Within r2SCAN, B2O3 (C2) is found to have a formation energy per atom of -2.51 eV/atom. As measured, B2O3 (amorphous) has a formation enthalpy of -297.6 kcal/mol (298 K, glass).

orthorhombic LiHS (Fdd2, orthorhombic) was studied in r2SCAN, where its theoretical band gap equals 4.37 eV.